Calculations on kesterite-type copper zinc germanium sulfide(101) surface with r2SCAN yield a specific surface energy of 0.54 J/m^2.
Calculations on Pt₅SeS₄(312) surface (P4₂/m, no. 84) with r2SCAN yield a specific surface energy of 1.07 J/m^2.
Calculations on Ni₃CuSi₄(001) surface (Pm, no. 6) (without spin polarization) with r2SCAN yield a specific surface energy of 1.66 J/m^2.
Calculations on Ba₂SrOs₃Ir₃B₆(111) surface (F222, no. 22) with r2SCAN yield a specific surface energy of 1.39 J/m^2.
Calculations on SrTe₃O₈(110) surface (P4₂/m, no. 84) with r²SCAN+rVV10 yield a specific surface energy of 0.81 J/m^2.
With r2SCAN, we obtain for the (20-23) surface of TaBeSi (P63/mmc) a specific surface energy of 1.56 J/m^2.
With r2SCAN, we obtain for CaSiTeO₆(101̄1) surface (P312, no. 149) (remark: may be polar) a specific surface energy of 1.21 J/m^2.
Calculations on the (101) surface of Cs3Ag (P21/m) with r2SCAN yield a specific surface energy of 0.06 J/m^2.
Calculations on LiCa₃Ni₈O₁₆(302) surface (Pm, no. 6) with r2SCAN yield a specific surface energy of 1.34 J/m^2.
With r2SCAN, we obtain for Fe₂CoNi₅(110) surface (I4/mmm, no. 139) a specific surface energy of 2.65 J/m^2.
With r2SCAN, we obtain for In₈Hf₂O₁₅(111) surface (C2/c, no. 15) a specific surface energy of 0.58 J/m^2.
With r²SCAN+U, we obtain for delafossite silver cobalt oxide(112̄0) surface (R3̄m, no. 166) (without spin polarization) a specific surface energy of 1.71 J/m^2.
With r2SCAN, we obtain for PbSc₂Te₄(001) surface (Pnma, no. 62) a specific surface energy of 0.43 J/m^2.
Calculations on ZrPtSn(100) surface (F4̄3m, no. 216) with r2SCAN yield a specific surface energy of 1.94 J/m^2.
With r2SCAN, we obtain for AlSnSbO₆(112̄1) surface (P312, no. 149) a specific surface energy of 1.74 J/m^2.
With r2SCAN, we obtain for BaAl₂Ge₂(001) surface (I4/mmm, no. 139) (alternative slab cut) a specific surface energy of 1.05 J/m^2.